Calculated properties

formula & case & theory & remark & result \\
\hline
α-cristobalite SiO2(101) with 4.9 single silanols per nm² & C atom (in a molecule with no bond to the surface; bonded to H, O and C) of intact adsorbed benzaldehyde, coverage 0.61 per nm² & r2SCAN ΔSCF on r2SCAN+rVV10 geometries & not checked against measurements; less sure, as electrons probably drifted into a level that the hole pulls down & core-level C 1s binding-energy shift (relative to C bonded to H, O and C in gaseous benzaldehyde) 0.24 eV; final-state (screening) part of the C 1s shift (relative to C bonded to H, O and C in gaseous benzaldehyde) -0.95 eV \\
SiO$_{2}$ on the (0001) and (000-1) surfaces of 4H-SiC & C atom (bonded to 1 H at 1.08 Å and 3 Si at 1.86 to 1.87 Å; bonded to the added H; 0.8 Å into the 4H-SiC from the interface at the C face (000-1) of 4H-SiC) at interstitial H (charge 0; spin moment 1 μB; 0.3 Å into the amorphous SiO2 from the interface at the C face (000-1) of 4H-SiC) in a stack & r2SCAN ΔSCF on HSE06 geometries & atoms' shifts narrowly missed their lab check; one small model of the interface; the mean of any spin-split line & C 1s binding energy shift with respect to the average in the interior of defect-free 4H-SiC 0.06 eV \\